Calculated properties

formula & space group & case & theory & WF [eV] & expt. \\
\hline
(0 0 1)-oriented bcc Fe surface & No. 229 & film thickness 9.9 Å & PBE & 3.88 & work function 4.68 eV (bcc, single crystal, (001) face) \\
hcp Hf & P63/mmc & (11-20) surface, 4.8 Å film & r²SCAN & 3.39 & Hf (P63/mmc): work function 3.53 eV (thermal work function, thermionic) \\
(0 0 1)-oriented C₃NbTa₂ surface & No. 139 & film thickness 20.2 Å & PBEsol & 3.76 & - \\
(1 0 0)-oriented NbSi₄W surface & No. 12 & film thickness 8.0 Å & PBE & 4.29 & - \\
(101̄0)-oriented Al₂In surface & No. 164 & film thickness 15.9 Å & PBEsol & 3.77 & - \\
TaNbAsP & Pc & (010) surface, 4.8 Å film & RPBE & 4.34 & - \\
(0 1 0)-oriented orthorhombic GeNi surface & - & film thickness 7.0 Å & r²SCAN & 4.65 & - \\
ordered PtS₀.₅Se₁.₅ & No. 12 & atomically thin sheet, layer count 2 & PBE+D3(BJ) & 4.63 & - \\